DFT (PBEsol) predicts that monoclinic Ge2BiSbTeSe4 (space group Cm, monoclinic) (remark: doubtful: the cell and its end members may not have kept one structure) has an enthalpy of mixing ΔH_mix from the Cm end members Ge2BiSbTe5 and Ge2BiSbSe5 of 10.83 meV/atom.

hybrid DFT (HSE06) predicts that monoclinic Ge2BiSbTe2Se3 (space group Cm, monoclinic) (remark: doubtful: it includes the strain energy of another functional's geometry) has an enthalpy of mixing ΔH_mix from the Cm end members Ge2BiSbTe5 and Ge2BiSbSe5 of 9.507 meV/atom.